With r2SCAN ΔSCF on r2SCAN+rVV10 geometries, we obtain for a surface In atom (bonded to 4 O, and to Cl of the adsorbate; 1.2 Å below the adsorbate-free surface's top heavy atom) beside intact adsorbed MoO2Cl2 on bare a-InGaZnO4 (at a coverage of 0.86/nm²) (remark: its lab check passed, but had no case like this; one small patch, and a learned potential made the glass; partly dissociated, with a bond stretched by over 18%; at best metastable, as a reacted form is lower) a core-level In 3d5/2 binding-energy shift (relative to the substrate's own line) of 0.44 eV, an initial-state part of the In 3d5/2 shift (relative to the substrate's own line) of 0.38 eV and a final-state (screening) part of the In 3d5/2 shift (relative to the substrate's own line) of 0.06 eV.